Calculated properties

We ran PET-OMat-S (machine-learned potential) on Ag9Cu (space group C2/m) (at 4 GPa) and found that its average volume per atom is 17 A^3/atom.
We ran GGA-PBEsol on Zn2SnAs3 (space group Cc) and found that its average volume per atom is 24 A^3/atom.
When Sc3BiS2 (space group Immm) is calculated with PET-OMAD-S (machine-learned potential), the bulk modulus is 89 GPa.
When Zr2Hf2S7Se (space group Cm) is calculated with r²SCAN, the hole effective mass (harmonic mean over directions) is 0.542 m_e.
We ran N12-SX on KNaNpCl6 (space group Cm) and found that its largest single-site spin moment (m_max) is 2.993 μB.
We ran rVV10 on C34H26 (space group P-1) and found that its lowest optical phonon frequency at Γ (imaginary shown as negative) is 54.59 cm^-1.
When Ca2MgZnN (space group P4/mmm) is calculated with r²SCAN, the average volume per atom is 20 A^3/atom.
We ran LAK on LiGaSTe (space group Cc) (remark: doubtful: it includes the strain energy of another functional's geometry) and found that its ΔEf is -1.0 eV/atom.
We ran HSE on indium tantalate (InTaO4) (space group Cmcm) ((001) plane strained biaxially by -0.8%) and found that its CBM effective mass is 0.57 m_e.
We ran AM05 on Ni7Cu2 (space group C2/m) and found that its density of states within about 0.2 eV of the Fermi energy is 1.550 states/eV per atom, its spin polarisation in the vicinity of the Fermi level is -72.08 % and its largest single-site spin moment (m_max) is 0.527 μB.
When CoNiAl6 (space group P-6m2) is calculated with MACE-MPA-0 (machine-learned potential), the bulk modulus is 128 GPa.
When HfZr2VN4 (space group Cm) (uniaxial [100] strain of +1.5%) is calculated with GGA-PBEsol, the average volume per atom is 11 A^3/atom.
We ran HSE on Rb2PbTe2 (space group Ibam) (+0.75% biaxial strain in the (001) plane) and found that its d_max from Te to its first coordination shell is 3.153 Å and its out-of-plane strain normal to (001) is -0.562 %.
We ran GGA-PBEsol on Cd4HgTe2Se3 (space group Cm) (remark: doubtful: it relaxed to a cell whose proportions differ from the given one's by over 8%) and found that its bulk modulus is 47 GPa.
When BaBiSbO6 (space group P312) is calculated with mTASK (remark: doubtful), the hole effective mass (harmonic mean over directions) is 2.923 m_e.
When Mn3AuN (space group P-4m2) is calculated with SCAN, the density of states within about 0.4 eV of the Fermi energy is 0.413 states/eV per atom and the largest single-site spin moment (m_max) is 3.772 μB.